First-principles data

Crystal	Functional	E_rel (first electron) [eV]	Optical depth of the first trapped electron [eV]	E_binding [eV]
lone Nb in polar HfO2 at Δμ(O) = −3.5 eV	VASP (PBEsol, Makov-Payne)	0.791	2.18	0.000